Computed values

Task: estimate the RPBE//rev-vdW-DF2 result for the reaction Al(CH3)Cl* → AlCl* + CH3* on Al/Cu-terminated η2-CuAl(001) (axes b < c < a) (remark: this method puts whole depositions too far uphill).
Answer: reaction energy (each species adsorbed separately) 0.16 eV

Q: What does RPBE//rev-vdW-DF2 give for Hf(NH3)Cl* → Hf(NH2)Cl* + H* on Hf/N-terminated HfN(100) (remark: this method puts whole depositions too far uphill)?
A: The reaction energy (each species adsorbed separately) is -1.61 eV.

Q: What does r²SCAN+rVV10 give for the reaction O-In(acac)2* + H2O → O-In(OH)(acac)* + Hacac (co-reactant's ligand exchange; following O-H* + In(acac)3 → O-In(acac)2* + Hacac; the grafted In is bonded to two O of the surface) on amorphous InGaZnO4 with 6.9 OH per nm² (1.16 nm² cell) (remark: not checked against measurements; one patch of a glass that a learned potential made)?
A: The reaction energy (from the separated reactants to the separated products, at the best site found) is 0.44 eV.

Task: estimate the r²SCAN+rVV10 result for the etch step *TaO + *Cl → TaOCl(g) (the Ta is an adatom, and takes Cl from the terrace) on Ta(110) with 4.9 Cl per nm² on its terrace (1.23 nm² cell) (remark: not checked against measurements; other bonds change too; the open-shell product is less sure).
Answer: reaction energy (to the separated products) 5.75 eV, desorption energy of the gaseous product 5.72 eV and desorption energy of the gaseous product (from its lowest adsorbed form found) 5.91 eV

Task: estimate the RPBE//r²SCAN+rVV10 result for the reaction B2H6(g) → BH3* + BH3(g) (dissociative adsorption) at two neighbouring rebonded atoms at a step's foot (bare Si and bare Si) on otherwise hydrogen-covered silicon (001)-(2×1) surface with SB steps in the rebonded configuration (4.73 nm² cell) (remark: not checked against measurements; other bonds change too).
Answer: reaction energy (from the separated reactants to the separated products) -0.07 eV

Q: What does rev-vdW-DF2 give for CHOH* → COH* + H* on the Al-terminated NiAl(100) surface (remark: not checked against measurements)?
A: The reaction energy (each species adsorbed separately) is 0.37 eV.

Task: estimate the RPBE//rev-vdW-DF2 result for IrO(CH2CHCH2)(ads) → Ir(CH2CHCH2)(ads) + O(ads) on the Ir(100) surface (remark: this method puts whole depositions too far uphill).
Answer: reaction energy (each species adsorbed separately) -0.07 eV

Q: What does rev-vdW-DF2 give for Co(CH2CHCH2)(CO)3(ads) → Co(CH2CHCH)(CO)3(ads) + H(ads) on the Co(0001) surface (remark: this method puts whole depositions too far uphill; a ligand is bound by another atom than usual)?
A: The reaction energy (each species adsorbed separately) is -0.42 eV.

Q: What does ωB97M-V//r²SCAN+rVV10 give for the ligand transfer F* + SiI(CH3)3 → I* + SiF(CH3)3, which hands I to a top Li atom (originally bonded to 5 F) on LiF(100) slab (1.18 nm² cell) (remark: not checked against measurements; the product has a lower form)?
A: The reaction energy (from the separated reactants to the separated products) is 1.16 eV and the desorption energy of the gaseous product is 1.12 eV.

Task: estimate the HSE06-D3(BJ)//r²SCAN+rVV10 result for the reaction In-O-H* + ZnEt2 → In-O-ZnEt* + C2H6 (next cycle's ligand exchange; following O-H* + InMe3 → O-InMe2* + CH4 and then O-InMe2* + H2O → O-InMe(OH)* + CH4 and then O-InMe(OH)* + H2O → O-In(OH)2* + CH4; the grafted In is bonded to one O and one OH of the surface) on (101) surface of α-cristobalite SiO2 with 4.9 Q³ silanols per nm² (1.63 nm² cell) (remark: not checked against measurements; other bonds change too; the starting surface has a lower form).
Answer: reaction energy (from the separated reactants to the separated products) -1.44 eV, reaction energy (from the separated reactants to the adsorbed products, before desorption) -1.65 eV and desorption energy of the gaseous product 0.21 eV

Task: estimate the rev-vdW-DF2 result for CH3N(CH3)NH(ads) → CH3N(CH2)NH(ads) + H(ads) on the Pt(111) surface (remark: not checked against measurements).
Answer: reaction energy (each species adsorbed separately) 0.01 eV

Q: What does r²SCAN+rVV10//rev-vdW-DF2 give for the reaction Ti(N(CH3)2)2* → Ti(CH3NCH2)(N(CH3)2)* + H* on Si/Ti-terminated Ti5Si3(0001) (remark: this method puts whole depositions too far uphill; run without spin, with rev-vdW-DF2's change with spin added; the program warned about an electronic state)?
A: The reaction energy (each species adsorbed separately) is -1.79 eV.